Task: estimate the r2SCAN result for Sn3PtO8 (#10).
Answer: G-modulus 95 GPa and Young's modulus 250 GPa

Q: What does r2SCAN+rVV10 give for 1L WSe2 on a Cr(110) electrode?
A: The ideal work of separation (unrelaxed) is 1.44 J m⁻², the interlayer distance is 2.35 angstrom, the WF of the contact is 4.86 eV and the change in E_vac after adding the 2D layer is -0.692 eV.

Task: estimate the r2SCAN+rVV10 result for Fm-3m Au(111) on Fm-3m HgF2(111) (remark: this method failed a lab check: work of separation).
Answer: work of separation 0.957 J m⁻²

Q: What does r2SCAN give for Al2CuSiBS7 (0001) (#144)?
A: The E_surf is 0.26 J m⁻².

Q: What does r2SCAN+rVV10 give for P6/mmm LaCu2(10-10) on Fm-3m HfN(100)?
A: The work of separation is 2.33 J m⁻², the smallest cross-interface atomic separation is 2.01 angstrom and the contact potential difference Φ(LaCu2) − Φ(HfN) is 1.86 eV.

Q: What does HSE06 give for CdBaAsF (#129)?
A: The valence band complexity factor Nv*K* from HSE06 is 2.6, the minimum effective mass of holes over all directions at the HSE06 level is 0.37 m0, the HSE06 minimum direct VB1–VB2 splitting near the VBM is 0.18 eV, the assured hole complexity factor calculated with the HSE06 hybrid functional is 2.6 and the assured HSE06 hole DOS effective mass is 1.04 m0.

Task: estimate the dielectric-dependent PBE0 result for a GaN channel with an a-Al0.5B0.5O0.91N0.39 dielectric (remark: a learned potential made the glass).
Answer: computed energy gap of the insulator 6.79 eV

Q: What does r2SCAN+rVV10 give for KYC3 (Pmmn) (partner: Mg(0001))?
A: The work of adhesion to Mg(0001) (r2SCAN+rVV10) is 0.37 J m⁻², the r2SCAN+rVV10 wetting ratio with Mg(0001) is 0.26 and the γ_int with Mg(0001) (r²SCAN+rVV10) is 0.71 J m⁻².